First-principles data

Compound; Space group; System; Method; Work function [eV]
Zr2ZnN; Cmcm; (001) surface, 6.6 Å film; r2SCAN+SOC; 3.48